Simulation summary

With r²SCAN, we obtain for an In atom (bonded to 6 O; 3.67 Å from the defect) at an O vacancy holding two H (charge 0; as two H on metals; the missing O was bonded to 3 In and 1 Zn; nearest metals In at 2.0 Å, In at 2.5 Å, Zn at 2.5 Å, In at 2.7 Å and In at 2.8 Å) in amorphous In-Ga-Zn oxide (In:Ga:Zn = 5:1:3) (remark: such values missed their lab check, which had only other elements; a learned potential made the glass; includes a lasting rearrangement of the glass) a quadrupole coupling C_Q of ¹¹⁵In of -106 MHz and a field-gradient asymmetry η of 0.77.
With transition-state theory on r2SCAN+rVV10, we obtain for the reaction Si-O + H2 → Si-H + H-O of one molecule with one Si-O bond in a-SiOC (9 at.% C, H-free, Si42C10O64 supercell) (at one 1.68 Å bond in a bridge with Si–O–Si angle 125°, chosen for an energetically low product, nearest neighbours 3 O and 1 C for the attacked Si and 2 Si for the leaving O) (remark: not checked against measurements; the glass is a bond-switching model; no tunnelling or back reaction) a log10 of the prefactor in s⁻¹ (including the zero-point term, 25 °C) of 9.3, a log10 of the rate constant in s⁻¹ (once the molecule is beside the bond, 400 °C) of -2.5, a log10 of the rate per bond in s⁻¹ (in equilibrium with the gas at 1 bar, 400 °C) of -4.5, a log10 of the prefactor in s⁻¹ (including the zero-point term, 400 °C) of 9.2, a log10 of the rate constant in s⁻¹ (once the molecule is beside the bond, 900 °C) of 2.3 and a log10 of the rate per bond in s⁻¹ (in equilibrium with the gas at 1 bar, 900 °C) of 0.4.
With ωB97M-V//r2SCAN+rVV10, we obtain for the reaction OH* + MeSO3H → O3SMe* + H2O (surface group's replacement) on hydroxylated bixbyite Y2O3(111) surface with a bridging OH density of 3.1 nm⁻² (lateral cell area of 1.94 nm²) (remark: not checked against measurements; the product isn't quite the equation's) a reaction energy (from the separated reactants to the separated products) of -1.61 eV, a reaction energy (from the separated reactants to the adsorbed products, before desorption) of -2.66 eV and a desorption energy of the gaseous product of 1.05 eV.
With PBE0-D3(BJ), we obtain for gaseous GaMe2(dmae) (dmae: 2-dimethylaminoethoxo) a Ga-C distance (centre to ligand) of 1.966 Å, a Ga-O distance (centre to ligand) of 1.856 Å, a Ga-N distance (centre to ligand) of 2.161 Å, an intrinsic atomic orbital charge on the central Ga of 0.94 e and a Bader charge on the central Ga of 1.52 e.
Calculations on the reaction N-H* + HfCl4 → N-HfCl3* + HCl at a full inhibitor layer of 1,2-ethanedithiol (bound by ethanedithiol + NH2* → C2H5S2* + NH3; 3.4 per nm²), less one molecule per cell, on amorphous Si3N4 film surface with NH2 and NH site densities of 4.3 and 4.3 nm⁻², respectively (slab cell with a surface area of 1.16 nm²) with r2SCAN+rVV10 (remark: an unconfirmed saddle; one patch of a glass that a learned potential made; the reference layer relaxed to a lower form; the slab has a lower form) yield a Bader charge of the reacting H atom at the transition state of 0.36 e, a Bader charge of the reacting Hf atom at the transition state of 2.44 e and a Bader charge of the reacting Cl atom at the transition state of -0.41 e.
Calculations on the splitting of surface-bound CCCC into 2 surface-bound C2 fragments on silicon-terminated NiSi2(111) with harmonic transition-state theory on rev-vdW-DF2 (remark: this method missed its lab check on barriers; the surface itself rearranges) yield a log10 of the forward rate constant in s⁻¹ (200 °C) of 5.4, a log10 of the forward rate constant in s⁻¹ (300 °C) of 6.8, a log10 of the forward rate constant in s⁻¹ (400 °C) of 7.8 and a log10 of the backward rate constant in s⁻¹ (300 °C, per site at unit coverages) of 8.8.
Calculations on an isolated pair of neutral Mg atoms (lowest electronic state found, spin-unrestricted) with scalar-relativistic MP2 (remark: unlike r2SCAN's) yield a net number of unpaired spins (2 Å apart) of 0.00.
Calculations on slip by [0001] on (10-10) in Si (space group P63/mmc) (between atomic planes 2.21 Å apart) with r²SCAN (remark: not checked against measurements) yield a unstable stacking fault energy (relaxed only along the normal) of 1454 mJ/m², a fraction of the slip at the energy's maximum (relaxed only along the normal) of 0.23 and a greatest restoring stress (relaxed only along the normal) of 16.37 GPa.
With ωB97X-D3(BJ), we obtain for gaseous SeH(NH2) (name: amidohydridoselenium) a zero-point energy of 0.934 eV, a lowest harmonic wavenumber of 461 cm-1 and a highest harmonic wavenumber of 3660 cm-1.
Calculations on a Zn atom (bonded to 3 O; to 4 O without the defect; 2.64 Å from the defect) at an O vacancy holding one H (charge +1; as H on metal; the missing O was bonded to 4 Zn; nearest metals Zn at 2.0 Å, Zn at 2.1 Å, Zn at 2.2 Å, Zn at 2.6 Å and Zn at 3.6 Å) in amorphous In-Zn-O with In:Zn = 1:5 with HSE06 on r2SCAN geometries (remark: such values missed their lab check; a learned potential made the glass; includes a lasting rearrangement of the glass) yield a quadrupole coupling C_Q of ⁶⁷Zn of 49.0 MHz.
Calculations on the reaction Ru(cymene)(chd·H)* + H2 → RuH(cymene)* + chd·H2 on methylated amorphous SiO2 (a model of SiOCH), with 2.8 Si-CH3 and 1.4 OH per nm², carrying the product of O-H* + Ru(cymene)(chd) → O-Ru(cymene)(chd·H)* (surface cell area 1.45 nm², p = 10 Pa) with transition-state theory on ωB97M-V//r2SCAN+rVV10 (remark: not checked against measurements; one patch of a glass that a learned potential made; the slab may have a lower form) yield a log10 of the rate constant of desorption of the gaseous product in s⁻¹ (250 °C) of 12.9.
With r²SCAN, we obtain for a Ga atom (bonded to 4 O; 3.67 Å from the defect) at interstitial H (charge +1; as a hydroxyl; nearest metals Ga at 2.4 Å, Zn at 2.4 Å, In at 3.1 Å, Ga at 3.3 Å and Ga at 3.3 Å) in reduced-density amorphous InGaZnO4 (ρ = 5.24 g cm⁻³) (remark: such values missed their lab check; a learned potential made the glass; the sign means little, as η is near 1) a quadrupole coupling C_Q of ⁷¹Ga of -12.2 MHz and a field-gradient asymmetry η of 0.91.
With PBEsol ΔSCF on r2SCAN+rVV10 geometries, we obtain for a surface O atom (bonded to H and Al, and to Si of the adsorbate; 0.5 Å below the adsorbate-free surface's top heavy atom) beside intact adsorbed SiI4 on amorphous Al2O3 surface with OH at an areal density of 7.2 nm⁻² (at a coverage of 0.90/nm²) (remark: its lab check passed, but had no case like this; one small patch, and a learned potential made the glass; the surface is metastable, as it has a lower form; at best metastable, as a reacted form is lower) a core-level O 1s binding energy (from the vacuum level of the adsorbate-free surface, calibrated to one measured line) of 537.20 eV and a core-level O 1s binding-energy shift (relative to the substrate's own line) of 1.15 eV.
With transition-state theory on r2SCAN+rVV10, we obtain for dicarbonyl(methylcyclopentadienyl)(nitrosyl)molybdenum adsorbed on a full inhibitor layer of bis(dimethylamino)dimethylsilane (bound by SiMe2(NMe2)2 → SiC4H12N* + C2H6N*; 1.3 per nm²) on clean W(110) (surface cell area 1.48 nm², p = 10 Pa) (remark: not checked against measurements; with estimated vibrations) a log10 of the equilibrium fractional coverage by the intact molecule, ignoring reactions (250 °C) of -11.3.
Calculations on arsenic substituting for nitrogen in GaN (1×10²⁰ defects per cm³ in the +1 charge state, 1 unpaired spin each, without phonon-carrier scattering, isotropic average) with PBEsol (partly with r2SCAN force constants) + T-matrix and Boltzmann transport (remark: the same calculation in r2SCAN missed its lab check on dopants that give free carriers; the defect's scattering is probably a little low; leaves out scattering by the defect's spin or reorientation; rough, as its electronic state depends on the k-points; sensitive to a small gap between the defect's levels) yield a lattice thermal conductivity at 200 K of 123 W/(m K), a lattice thermal conductivity at 400 K of 72.3 W/(m K) and a lattice thermal conductivity at 600 K of 53.5 W/(m K).
With ωB97M-V//ωB97X-D3(BJ), we obtain for the pre-reactive complex for the protonolysis reaction TaBr5 + CH3OH → Ta(CH3O)Br4 + HBr in the gas phase (spin singlet) (remark: not checked against measurements) an enthalpy at 298 K relative to the separated reactants of -87.0 kJ/mol.
With PBE0-D3(BJ)//ωB97X-D3(BJ), we obtain for the gas-phase dissociation SnMe(NMe2)2 → SnMe(NMe2) + NMe2 (remark: not checked against measurements) a bond dissociation energy at 0 K of 1.01 eV.
With HSE06 ΔSCF on r2SCAN+rVV10 geometries, we obtain for an O atom (in ClMoO2; bonded to Mo, and to Hf of the surface; one of 2 alike) of the adsorbed product of the step O-H* + MoO2Cl2 → O-MoO2Cl* + HCl on hydroxylated m-HfO2(-111) with terminal and bridging OH coverages of 2.3 and 2.3 nm⁻² (at a coverage of 0.76/nm²) (remark: its lab check passed, but had no case like this; the product may have lower forms) a core-level O 1s binding energy (from the vacuum level of the adsorbate-free surface, calibrated to one measured line) of 536.03 eV and a core-level O 1s binding-energy shift (relative to the substrate's own line) of 0.83 eV.
With RPBE, we obtain for Cr on Ta's site in rock-salt TaC (space group Fm-3m) (remark: not checked against measurements) a relaxation volume of -3.1 Å³, a local moment on the solute of 2.0 μB, a change in the total moment from the defect of 1.9 μB, a slope of the formation energy with tensile biaxial strain in the (001) plane of 97 meV/% and a slope of the formation energy with tensile strain under uniaxial stress along [100] of 41 meV/%.
With r2SCAN-D4//ωB97X-D3(BJ), we obtain for the gas-phase dissociative ionization e⁻ + SnCl2(OMe2) → SnCl(OMe2) + Cl⁺ + 2 e⁻ (remark: not checked against measurements) a thermochemical threshold energy at 0 K of 17.17 eV.
With transition-state theory on r2SCAN+rVV10, we obtain for MoCl5 adsorbed on a full inhibitor layer of aniline (bound by aniline → C6H6N* + H*; 2.7 per nm²) on bare NiSi(010) surface, indexed in Pnma with b as the shortest axis (slab cell with a surface area of 1.13 nm²) (remark: not checked against measurements; the slab has a lower form; with estimated vibrations) a Arrhenius activation energy of molecular desorption (400 °C) of 2.52 eV, a log10 of the prefactor of molecular desorption in s⁻¹ (400 °C) of 17.5, a log10 of the rate constant of molecular desorption in s⁻¹ (250 °C) of -6.8, a log10 of the rate constant of molecular desorption in s⁻¹ (400 °C) of -1.3 and a log10 of the rate constant of molecular desorption in s⁻¹ (550 °C) of 2.1.
With LDA, we obtain for SrTiO3 perovskite with 2 Y on Sr sites and 1 strontium vacancy per 4 f.u. (lowest-energy configuration found, zero stress, space group Pm, pseudocubic axes with a ≤ b ≤ c) (remark: not checked against measurements; omits the quantum motion that keeps real SrTiO3 non-polar; includes local shifts around the defects) a mean polar displacement of Ti along a of 0.039 Å, a mean polar displacement of Ti along b of 0.128 Å and a mean polar displacement of Ti along c of 0.000 Å.
Calculations on BaTiO3 (perovskite, 8 f.u. cell, 4 Ca in place of Ba) (one quasi-random cell, stress-free, space group Pmm2, pseudocubic axes a ≤ b ≤ c, single domain at 0 K and fixed strain) with r2SCAN+rVV10 with PBEsol's Born charges and ε∞ (remark: this method missed its lab check; the perovskite cell's tilts and polarity may come from its cation order; the cell is polar, so this may be a frozen ferroelectric's response) yield a mean static permittivity of 96.1, a static permittivity along a of 109, a static permittivity along b of 155 and a static permittivity along c of 24.6.
With optB86b-vdW on r2SCAN geometries, we obtain for zinc substituting for titanium in TiAl3 (space group No. 139) (element-rich limits at μi = μi(pure element) or where a vacancy formation energy reaches zero, other compounds neglected) (remark: not checked against measurements) a solution energy (Ti-rich, Zn from bulk Zn) of 2.32 eV and a solution energy (Al-rich, Zn from bulk Zn) of 0.71 eV.
Calculations on an O atom (bonded to 3 Ga; 3.33 Å from the defect) at interstitial H (charge -1; as a hydroxyl; nearest metals Ga at 2.4 Å, Ga at 2.7 Å, Ga at 3.6 Å, Ga at 3.7 Å and Ga at 3.7 Å) in amorphous-phase Ga2O3 with r²SCAN (remark: not checked against measurements; a learned potential made the glass; metals trap two of the electrons, and in HSE06 such forms are almost never as stable as charge +1; without the cell's charged background, about 0.2 eV higher per unit of positive charge; with the core hole its sign may differ) yield an initial-state O 1s binding-energy shift (relative to its element's mean in the defect-free film) of -0.27 eV and an initial-state O 1s binding-energy shift (relative to the same atom without the defect) of -0.13 eV.
With PBEsol (partly with r2SCAN force constants) + T-matrix and Boltzmann transport, we obtain for As on Sn's site in rutile SnO2 (space group P42/mnm) (charge +1, no free-carrier scattering, 1e20 defects/cm³, averaged over directions) (remark: the same calculation in r2SCAN missed its lab check on dopants that give free carriers; the defect's scattering is probably a little low) a lattice thermal conductivity at 300 K (with only the defect's force-constant change) of 33.9 W/(m K).
With r2SCAN+rVV10, we obtain for one Fe atom on substrate-free monolayer 1H-MoS2 with an isolated O_S point defect in the top S sublayer (as adsorbed, incident from above, supercell with 81 atoms in the sheet) a highest filled level relative to the vacuum (on the atom's side) of -4.60 eV and a lowest empty level relative to the vacuum (on the atom's side) of -4.19 eV.
With r2SCAN-D4//ωB97X-D3(BJ), we obtain for gas-phase Pd(PF3)⁺ production via e⁻ + Pd(PF3)2 → Pd(PF3)⁺ + PF3 + 2e⁻ (remark: not checked against measurements) a thermochemical threshold energy at 0 K of 10.01 eV.
Calculations on an oxygen interstitial in zinc-blende Si0.5Ge0.5 (space group No. 216) (an ordered alloy, charge 0, atom: Ge with 4 Si at 2.35 to 2.41 Å and 1 O at 2.88 Å, 2.9 Å from the defect) with HSE06 ΔSCF on r2SCAN geometries (remark: such values missed their lab check; one k-point can split like atoms by about 0.3 eV; it made Ge-O's shifts about four times too small) yield a core-level Ge 2p binding-energy shift (relative to the perfect crystal) of -0.21 eV.
Calculations on 3C-SiC (space group F-43m) doped with 3.0×10²¹ cm⁻³ B occupying 6.25% of the Si sites (neutral dopants in a periodic supercell, undoped r2SCAN lattice parameters, without SOC) with TASK on r2SCAN geometries (remark: the same calculation in HSE06 missed its lab check) yield an optical effective mass of the holes of 0.684 m_e and a unscreened plasma energy of 2.47 eV.
Calculations on an isolated pair of neutral In and Xe atoms (lowest electronic state found, classical scattering by the repulsive part of the potential, In striking Xe at rest, by laboratory energy) with scalar-relativistic r2SCAN (remark: not checked against measurements) yield a nuclear stopping cross section (at 187 eV) of 549 eV Å², a nuclear stopping cross section (at 562 eV) of 1040 eV Å², a nuclear stopping cross section (at 1875 eV) of 1970 eV Å² and a nuclear stopping cross section (at 5624 eV) of 3150 eV Å².
Calculations on the gas-phase reaction HfCl3(NH2) → HfCl3 + NH2 with a collision-limit estimate on ωB97M-V//PBE0-D3(BJ) (remark: not checked against measurements) yield a log10 of an upper bound on the high-pressure rate constant in s⁻¹ (200 °C) of -32.0, a log10 of an upper bound on the high-pressure rate constant in s⁻¹ (300 °C) of -23.5 and a log10 of an upper bound on the high-pressure rate constant in s⁻¹ (400 °C) of -17.5.